Within r2SCAN+rVV10, the etch step F2(g) → F (near the surface, with no covalent bond to it) + F (on the site's own Si), with none of the surface's bonds parted, where F isn't free, but shares its unpaired electron with O, 2.1 Å away (the first reaction of F2 near the Si-O back bond of (*O)3SiF) on α-cristobalite SiO2(101) with 4.9 single silanols per nm² (1.63 nm² cell) is found to have a F-F distance at the transition state, a bond that the reaction breaks of 1.73 Å and a lower bound on ν‡, the imaginary frequency at the saddle point of 403 cm-1.

The etch step F2(g) → F (on a further Si) + F (on the site's own Si and its neighbour Si), with the surface's Si-Si parted (the first reaction of F2 near the Si-O back bond of (*O)(*Si)(*SiF)SiF; O inserted in one of its back bonds) on Si(100)-(2×1), with one F on each dimer atom (1.18 nm² cell) was studied in r2SCAN+rVV10, where its F-F distance at the transition state, a bond that the reaction breaks equals 1.41 Å and its lower bound on ν‡, the imaginary frequency at the saddle point equals 36 cm-1.